First-principles data

first intermediate in the aqueous oxidation of the Cd-Se bond of Cd(OH)(H2O)2-SeH (a cluster model of CdSe) by Br2, 3 further explicit waters, etchant at 1 mol/L, multistep oxidation; at this point: with the bond whole and no new group other than water on the metal by B3LYP-D4/C-PCM (remark: a structure keeps a stray imaginary mode) -> r(Cd–Se_leaving) 2.836 Å